Ti(Mo)-Se(S) in 2H-molybdenum disulphide (2H polytype, at the measured lattice, charge -2, atom: Se with 1 Ti at 2.52 Å, 2 Mo at 2.52 Å and 7 S at 3.18 to 3.22 Å, part of the defect) was studied in r²SCAN, where its net Bader charge on Se in the ground state equals -0.55 e.